{"compound": "second intermediate in the aqueous cleavage of the Ge-N bond of GeF3-NHGe(OH)3 (a cluster model of the oxidised surface of a nitride of Ge) by HCl", "system": "3 further explicit waters, etchant at 1 mol/L, its parts already together, associative path; at this point: adduct", "method": "B3LYP-D4/C-PCM", "r(Ge–N_leaving) [Å]": 1.939, "length of the new Ge-Cl bond [Å]": 2.167, "angle of the new bond relative to the bond to the leaving group [°]": 117}
{"compound": "the second transition state in the aqueous cleavage of the Ge-N bond of GeF3-NHGe(OH)3 (a cluster model of the oxidised surface of a nitride of Ge) by HF", "system": "3 further explicit waters, etchant at 1 mol/L, associative path; at this point: H transfer", "method": "B3LYP-D4/C-PCM", "r(Ge–N_leaving) [Å]": 1.887, "magnitude of the imaginary vibrational frequency [cm^-1]": 424}
{"compound": "second intermediate in the aqueous cleavage of the Ge-N bond of GeF3-NH2 (a cluster model of the oxidised surface of a nitride of Ge) by HCl", "system": "3 further explicit waters, etchant at 1 mol/L, its parts already together, associative path; at this point: adduct", "method": "B3LYP-D4/C-PCM", "r(Ge–N_leaving) [Å]": 1.934, "length of the new Ge-Cl bond [Å]": 2.168, "angle of the new bond relative to the bond to the leaving group [°]": 121}